Computed values

## Si3Ge (P-4m2) with In on 4.17% of the Si sites (1.5×10²¹ cm⁻³), ordered alloy, periodic array of neutral dopants, site beside 2 Si and 2 Ge, at the undoped r2SCAN lattice, site symmetry mm2, no spin-orbit coupling
TASK on r2SCAN geometries results
remark: not checked against measurements; another form is close in energy, and other methods may prefer it
M_rms·V_cell for dopant scattering of holes (q = 0.81 Å⁻¹, states 0.34 eV from Ev): 170 eV Å³

## Si (Fd-3m) doped with 1.56 at.% substitutional B (7.7×10²⁰ cm⁻³), periodic charge-neutral doping, pristine r2SCAN lattice constants, SOC not included
TASK on r2SCAN geometries results
remark: not checked against measurements
M_rms·V_cell for dopant scattering of holes (q = 0.58 Å⁻¹, states 0.29 eV from Ev): 33 eV Å³

## indium-doped Si3Ge (P-4m2) containing 2.5×10²⁰ cm⁻³ of substitutional In_Ge (2.08% of that sublattice), chemically ordered alloy, periodic neutral impurities, r2SCAN lattice of the undoped host, spin-orbit coupling neglected
r2SCAN results
remark: not checked against measurements
M_rms·V_cell for dopant scattering of holes (q = 0.40 Å⁻¹, states 0.08 eV from Ev): 340 eV Å³

## C-doped InP (F-43m, 6.1×10²⁰ cm⁻³, 3.12% of P sites substituted), ordered neutral dopants, r2SCAN+rVV10 lattice parameters of the pristine host, spin-orbit coupling neglected
HSE06 on r2SCAN geometries results
remark: not checked against measurements
M_rms·V_cell for dopant scattering of holes (q = 0.53 Å⁻¹, states 0.23 eV from Ev): 31 eV Å³